r2SCAN, against HSE06's band edges run on monoclinic CuMgBeAlS4 (space group No. 7), Ni_Cu finished: donor level below the CBM = 2.90 eV, acceptor CTL w.r.t. VBM = 2.87 eV, deepest defect level measured from the nearest band edge = 1.25 eV, acceptor-related photoluminescence band maximum ħω_max = 2.58 eV, classical barrier for nonradiative carrier capture = 5.71 eV
r2SCAN, against HSE06's band edges run on tetragonal KB5C (space group No. 129), H_i finished: donor level below the CBM = 0.21 eV, acceptor CTL w.r.t. VBM = 1.45 eV, deepest defect level measured from the nearest band edge = 0.21 eV, formation energy of H_i⁺ at the VBM = 1.47 eV
r2SCAN, against HSE06's band edges run on monoclinic Lu2Ge2O7 (space group No. 12), Cu_i finished: donor level below the CBM = 1.46 eV, deepest defect level measured from the nearest band edge = 2.12 eV, acceptor CTL w.r.t. VBM = 4.29 eV
r2SCAN, against HSE06's band edges run on BaTi3O7 (space group P21/m), interstitial H finished: donor level below the CBM = 0.39 eV, deepest defect level measured from the nearest band edge = 0.39 eV, E_f(H_i⁺) at the VBM referenced to H2(g) = -2.25 eV
r2SCAN, against HSE06's band edges run on monoclinic Be3Si3B2N8 (space group No. 7), F_i finished: donor level below the CBM = 4.30 eV, acceptor CTL w.r.t. VBM = 2.76 eV, deepest defect level measured from the nearest band edge = 2.76 eV
r2SCAN+rVV10, against HSE06's band edges run on hexagonal LiBC (space group No. 194), H_i finished: donor level below the CBM = 0.32 eV, acceptor CTL w.r.t. VBM = 1.28 eV, deepest defect level measured from the nearest band edge = 0.32 eV, formation energy of H_i⁺ at the VBM = 1.08 eV
r2SCAN+rVV10, against HSE06's band edges run on trigonal In6AsP5 (space group No. 156), H_i finished: donor level below the CBM = 0.21 eV, acceptor CTL w.r.t. VBM = 0.95 eV, deepest defect level measured from the nearest band edge = 0.21 eV, formation energy of H_i⁺ at the VBM = 1.12 eV
r2SCAN+rVV10, against HSE06's band edges run on CsSbO2 (space group C2/c), Sn on Sb's site finished: donor level below the CBM = 2.85 eV, dopant acceptor ionization energy EA − EV = 1.39 eV, deepest defect level measured from the nearest band edge = 1.39 eV
r2SCAN, against HSE06's band edges run on monoclinic Ag2CdSiSeS3 (space group No. 8), P_S finished: donor level below the CBM = 1.53 eV, deepest defect level measured from the nearest band edge = 0.74 eV, dopant acceptor ionization energy EA − EV = 1.12 eV
r2SCAN+rVV10, against HSE06's band edges run on rhombohedral Sb2Se3 (space group R-3m), interstitial H finished: donor level below the CBM = 0.12 eV, acceptor CTL w.r.t. VBM = 0.20 eV, deepest defect level measured from the nearest band edge = 0.12 eV, formation energy of H_i⁺ at the VBM = 1.18 eV
r2SCAN+rVV10, against HSE06's band edges run on orthorhombic ordered WSe0.5S1.5 (space group No. 62), H_i finished: donor level below the CBM = 0.39 eV, acceptor CTL w.r.t. VBM = 1.23 eV, deepest defect level measured from the nearest band edge = 0.39 eV, formation energy of H_i⁺ at the VBM = 1.30 eV
r2SCAN+rVV10, against HSE06's band edges run on tetragonal Ag2HgSiTe4 (space group No. 82), H_i finished: donor level below the CBM = 0.65 eV, acceptor CTL w.r.t. VBM = 0.51 eV, deepest defect level measured from the nearest band edge = 0.51 eV, formation energy of H_i⁺ at the VBM = 1.04 eV
r2SCAN+rVV10, against HSE06's band edges run on cubic Cs2AgBiSe3 (space group No. 198), H_i finished: donor level below the CBM = 0.62 eV, acceptor CTL w.r.t. VBM = 1.50 eV, deepest defect level measured from the nearest band edge = 0.62 eV
r2SCAN, against HSE06's band edges run on rhombohedral Lu2W3O12 (space group No. 167), Cu_i finished: donor level below the CBM = 1.17 eV, acceptor CTL w.r.t. VBM = 5.39 eV, deepest defect level measured from the nearest band edge = 1.34 eV
r2SCAN, against HSE06's band edges run on rhombohedral GaAlO3 (space group No. 148), F_i finished: donor level below the CBM = 3.57 eV, acceptor CTL w.r.t. VBM = 2.47 eV, deepest defect level measured from the nearest band edge = 2.47 eV
r2SCAN+rVV10, against HSE06's band edges run on cubic ordered ZnSe0.25S0.75 (space group No. 215), P_S finished: donor level below the CBM = 2.98 eV, dopant acceptor ionization energy EA − EV = 0.88 eV, deepest defect level measured from the nearest band edge = 0.88 eV
r2SCAN, against HSE06's band edges run on tetragonal Ba2MgH2S2 (space group No. 139), K_Ba finished: donor level below the CBM = 1.90 eV, acceptor CTL w.r.t. VBM = 1.51 eV, deepest defect level measured from the nearest band edge = 1.51 eV
r2SCAN, against HSE06's band edges run on AgCuMgSiTe4 (space group I-4), interstitial H finished: donor level below the CBM = 0.87 eV, acceptor CTL w.r.t. VBM = 0.60 eV, deepest defect level measured from the nearest band edge = 0.60 eV, formation energy of H_i⁺ at the VBM = 1.18 eV
r2SCAN+rVV10, against HSE06's band edges run on trigonal Cs6AgI5 (space group No. 164), H_i finished: donor level below the CBM = 1.46 eV, acceptor CTL w.r.t. VBM = 2.34 eV, deepest defect level measured from the nearest band edge = 1.45 eV
r2SCAN, against HSE06's band edges run on trigonal ordered Ge0.5Si0.5O2 (space group No. 152), H_i finished: donor level below the CBM = 1.89 eV, acceptor CTL w.r.t. VBM = 4.62 eV, deepest defect level measured from the nearest band edge = 1.89 eV, E_f(H_i⁺) at the VBM referenced to H2(g) = -2.25 eV
r2SCAN, against HSE06's band edges run on Hf7TiO16 (space group P1), interstitial Ni finished: donor level below the CBM = 0.86 eV, deepest defect level measured from the nearest band edge = 2.05 eV
r2SCAN+rVV10, against HSE06's band edges run on trigonal ordered Ge0.125Si0.875C (space group No. 156), H_i finished: donor level below the CBM = 1.39 eV, acceptor CTL w.r.t. VBM = 1.47 eV, deepest defect level measured from the nearest band edge = 1.39 eV
r2SCAN, against HSE06's band edges run on rhombohedral perovskite LaAlO3, Li_i finished: donor level below the CBM = 0.44 eV, deepest defect level measured from the nearest band edge = 0.44 eV
r2SCAN, against HSE06's band edges run on orthorhombic InI (space group No. 63), H_i (remark: relaxed again to a volume 10% larger than its try's) finished: donor level below the CBM = 0.68 eV, acceptor CTL w.r.t. VBM = 1.04 eV, deepest defect level measured from the nearest band edge = 0.68 eV, formation energy of H_i⁺ at the VBM = 0.80 eV